Computed values

Within DFT-r2SCAN, FeNi4Ru (P-1, no. 2) is found to have a magnetic moment per atom of 1.07 Bohr magnetons per atom.
Cs2TlYbF6 (Fm-3m, no. 225) was studied in DFT-r2SCAN, where its heat of formation equals -3.23 eV/atom.
Within DFT-r2SCAN, CrNi9Ga2 (P4/mmm, no. 123) is found to have a 3d-projected electron count per Cr site in the occupied bands of 5.1, a band center ε_3d − EF of occupied Cr states of -2.53 eV, a 3d-projected electron count per Ni site in the occupied bands of 8.8, a band center ε_3d − EF of occupied Ni states of -2.06 eV, a 4s-projected electron count per Ga site in the occupied bands of 1.3 and a band center ε_4s − EF of occupied Ga states of -7.58 eV.
Within DFT-r2SCAN, Ba3Y2O5Cl2 (I4/mmm, no. 139) is found to have a rigidity modulus of 34.7 GPa, a Young's modulus E of 89.6 GPa, a ν of 0.29, a theoretical density of 5.05 g/cc, a K of 69.5 GPa and a universal anisotropy factor AU of 0.70.
Ac4Ir2S (R-3m) was studied in r2SCAN+rVV10, where its reflectivity (450 nm) equals 38 %, its reflectivity (550 nm) equals 27 %, its reflectivity (633 nm) equals 47 % and its reflectivity (650 nm) equals 49 %.
Rb4SnBr6 (R-3c) was studied in r2SCAN+rVV10, where its energy above the convex hull equals 2 meV atom⁻¹, its cohesive energy equals 3.12 eV/atom, its theoretical density equals 3.84 g/cc and its formation energy per atom including spin-orbit coupling equals -1.687 eV/atom.
Within r2SCAN+U shifted to the HSE06 gap, RaMnF4 (Cmc2_1, no. 36) is found to have a long-wavelength refractive index of 1.54, an electronic dielectric constant of 2.38, an optical constant n at 589 nm of 1.55, a long-wavelength birefringence of 0.014, a birefringence (λ = 589 nm) of 0.015 and an Abbe number of 78.
stranskiite (CuZn2(AsO4)2) was studied in DFT-r2SCAN, where its elastic constant C11 equals 189 GPa, its elastic constant C12 equals 77.5 GPa, its elastic constant C13 equals 64.5 GPa, its elastic constant C22 equals 131 GPa, its elastic constant C23 equals 61.8 GPa and its elastic constant C33 equals 118 GPa.